At the Ziman's formula (on r2SCAN's electron-phonon coupling, with PBEsol's spin-orbit correction) level, Ti3PbN in Cmcm shows a relative increase in electron-phonon resistivity with temperature at room temperature in r²SCAN (spin-orbit correction included, if any) of 0.389 % per K.
At the Ziman's formula (on r2SCAN's electron-phonon coupling, with PBEsol's spin-orbit correction) level, Pb2Mg2Ba in P4/nmm (spin-orbit: if heavy) shows a relative increase in electron-phonon resistivity with temperature at room temperature in r²SCAN (spin-orbit correction included, if any) of 0.343 % per K.
According to Ziman's formula (on r2SCAN's electron-phonon coupling, with PBEsol's spin-orbit correction), IrMo5Ta6 in Immm has a relative increase in electron-phonon resistivity with temperature at room temperature in r²SCAN (spin-orbit correction included, if any) of 0.373 % per K.
According to Ziman's formula (on r2SCAN's electron-phonon coupling, with PBEsol's spin-orbit correction), ScHf3N4 in Cmmm (spin-orbit: if heavy) has a relative increase in electron-phonon resistivity with temperature at room temperature in r²SCAN (spin-orbit correction included, if any) of 0.430 % per K.
At the Ziman's formula (on r2SCAN's electron-phonon coupling, with PBEsol's spin-orbit correction) level, Sn2Ru in I4/mcm shows a relative increase in electron-phonon resistivity with temperature at room temperature in r²SCAN (spin-orbit correction included, if any) of 0.347 % per K.
According to Ziman's formula (on r2SCAN's electron-phonon coupling, with PBEsol's spin-orbit correction), Ti2HfP in Cmcm has a relative increase in electron-phonon resistivity with temperature at room temperature in r²SCAN (spin-orbit correction included, if any) of 0.387 % per K.
According to Ziman's formula (on r2SCAN's electron-phonon coupling, with PBEsol's spin-orbit correction), La4GeTe3 in Cmmm has a relative increase in electron-phonon resistivity with temperature at room temperature in r²SCAN (spin-orbit correction included, if any) of 0.347 % per K.
At the Ziman's formula (on r2SCAN's electron-phonon coupling, with PBEsol's spin-orbit correction) level, Be2Mo2Ta in P4/mbm shows a relative increase in electron-phonon resistivity with temperature at room temperature in r²SCAN (spin-orbit correction included, if any) of 0.410 % per K.